Simulation summary

zinc-blende GaP(110) slab in F4̄3m, 9.6 Å thick film by MS2 (remark: doubtful: it includes the strain energy of another functional's geometry) => surface energy σ 0.9 J/m^2; vs experiment: surface energy = 1.9 J/m² (zinc-blende, (110) face)
Pt₂Si₃(0001) slab in P6₃/mmc, 12.1 Å thick film by PET-MAD-S 1.6 (machine-learned potential) => surface energy σ 1.2 J/m^2
MgCd3HgTe5 in Imm2, (100) surface, 7.0 Å film by GGA-PBE => surface energy σ 0.2 J/m^2
hexagonal TaSi₂(0001) slab, 10.9 Å thick film by r²SCAN (remark: doubtful: it includes the strain energy of another functional's geometry) => surface energy σ 2.5 J/m^2
Hf3TiC2N2 in P4mm, (110) surface, 11.4 Å film by vdW-DF-C09 (remark: doubtful: it includes the strain energy of another functional's geometry) => surface energy σ 2.0 J/m^2
HfWNi₄(100) slab in C2/m, 3.9 Å thick film by GGA-PBE (remark: doubtful: it includes the strain energy of another functional's geometry) => surface energy σ 2.6 J/m^2
wurtzite CdO(101̄0) slab in P6₃mc, 9.4 Å thick film by MACE-MPA-0+D3(BJ) (machine-learned potential) => surface energy σ 0.9 J/m^2; vs experiment: CdO (Fm-3m): mean surface energy = 0.5 J/m² (rough surface enthalpy from heat of dissolution of powder, heat of solution calorimetry)
cubic ZrC(001) slab, 7.0 Å thick film by SevenNet-0 (machine-learned potential) => surface energy σ 1.8 J/m^2; vs experiment: ZrC (Fm-3m): mean surface energy = 0.9 J/m²
VMnP in P4/nmm, (100) surface, 8.7 Å film by MACE-MPA-0 (machine-learned potential) => surface energy σ 1.9 J/m^2
ZrNiSi₂(010) slab in Pmn2₁, 11.3 Å thick film by PET-OMAD-S (machine-learned potential) => surface energy σ 2.2 J/m^2
IrPt in C2/m, (100) surface, 18.0 Å film by GGA-PBE => surface energy σ 1.8 J/m^2
Li2MgZrO4 in I-4m2, (100) surface, 10.5 Å film by rigid-ion Morse (force field) => surface energy σ 1.3 J/m^2